First-principles data

Crystal	Case	Functional	Remark	Result
metathesis reaction Ti(CH$_{3}$)Cl$_{3}$ + SiH$_{2}$Cl$_{2}$ → TiCl$_{4}$ + SiH$_{2}$ClCH$_{3}$ in the gas phase	-	r²SCAN-D4//ωB97X-D3(BJ)	not checked against measurements	activation enthalpy at 298 K relative to the separated reactants on the singlet surface 98.0 kJ/mol
methylated amorphous SiO$_{2}$ as a model for SiOCH, with 2.8 Si–CH$_{3}$ nm⁻² and 1.4 OH nm⁻²	reaction C4H12NSi* + H2 → C4H13NSi + H* at a full inhibitor layer of bis(dimethylamino)dimethylsilane (bound by SiMe2(NMe2)2 + H* → SiC4H12N* + C2H7N; 0.7 per nm²), 1.45 nm² surface unit cell, gas-phase pressure of 10 Pa	transition-state theory on ωB97M-V//r²SCAN+rVV10	r2SCAN+rVV10 missed its lab check on layers' densities and losses; one patch of a glass that a learned potential made; the slab may have a lower form	log10 of the net rate per site in s⁻¹ at 150 °C, ignoring competing reactions -29.9; log10 of the net rate per site in s⁻¹ at 250 °C, ignoring competing reactions -23.8; log10 of the net rate per site in s⁻¹ at 350 °C, ignoring competing reactions -19.6; log10 of the net rate per site in s⁻¹ at 450 °C, ignoring competing reactions -16.6
H loss from adsorbed MoO(NH)Cl$_{3}$ to give MoONCl$_{3}$* and H* on β-Mo$_{2}$N(001) with Mo/N termination	-	rev-vdW-DF2	a much lower path may exist	d(N–H) at the transition state for the bond being cleaved 1.42 angstrom; magnitude of the imaginary vibrational wavenumber at the saddle point, slab kept rigid 1201 cm⁻¹; net Bader charge of the adsorbate at the transition state -1.90 e; zero-point vibrational energy correction to the forward reaction barrier -0.24 eV
SiH$_{2}$F(a) → SiH$_{2}$(a) + F(a) on Ti$_{5}$Si$_{3}$(0001)-Si/Ti	-	harmonic transition-state theory on r²SCAN+rVV10//rev-vdW-DF2	the same calculation in rev-vdW-DF2 missed its lab check on barriers; run without spin, with rev-vdW-DF2's change with spin added; the program warned about an electronic state; the barrier may be too low, as DFT didn't follow the whole path	log₁₀ of the forward rate constant k$_{f}$ (s⁻¹) at 200 °C 7.8; log₁₀ of the forward rate constant k$_{f}$ (s⁻¹) at 300 °C 8.7; log₁₀ of the forward rate constant k$_{f}$ (s⁻¹) at 400 °C 9.4; log10 of the site-normalized backward rate constant in s⁻¹ at unit coverages, 300 °C 1.9
gas-phase dissociation MoEtCl4⁻ → MoEtCl3⁻ + Cl	-	ωB97M-V//ωB97X-D3(BJ)	not checked against measurements	dissociation energy at 0 K 3.45 eV
subsurface interstitial C under the Rh(110) surface	1.6 C atoms/nm², most stable site up to 2.15 Å deep	rev-vdW-DF2	-	vertical offset of C above the highest atoms of the clean substrate -1.07 angstrom; shortest C–Rh distance 1.94 angstrom; q$_{Bader}$(C) -0.48 e
clean ruthenium (0001) surface	reaction Ru(tmm)(CO)3 → C7H5O3Ru* + H* (by C-H scission; Ru(tmm)(CO)3 = tricarbonyl(trimethylenemethane)ruthenium) at a full inhibitor layer of butanal (bound by butanal → C4H7O* + ½ H2; 3.8 per nm²), 1.57 nm² surface unit cell, gas-phase pressure of 10 Pa	transition-state theory on r²SCAN+rVV10	not checked against measurements; the inhibitors move aside, over an unknown barrier; with estimated vibrations	Arrhenius activation energy of the reaction from the adsorbed state at 250 °C 0.99 eV; log10 of the attempt frequency for reaction from the adsorbed state in s⁻¹ at 250 °C 12.5; log10 of the forward rate constant from the adsorbed state (s⁻¹) at 250 °C 2.9; log10 of the reverse rate constant in s⁻¹ at 250 °C 6.2; log10 of the reactive uptake coefficient at 250 °C -9.8
5-layer stack of GaS in AbbA BccB CaaC AbbA BccB stacking	atomic planes listed from the bottom, A/B/C for anions and a/b/c for cations	rev-vdW-DF2 with spin-orbit coupling	not checked against measurements	atom-averaged electrostatic potential of layer 2 minus that of layer 1 (counting from the bottom) -9.8 mV; atom-averaged electrostatic potential of layer 3 minus that of layer 2 (counting from the bottom) -16.1 mV; atom-averaged electrostatic potential of layer 4 minus that of layer 3 (counting from the bottom) -15.9 mV; atom-averaged electrostatic potential of layer 5 minus that of layer 4 (counting from the bottom) -22.6 mV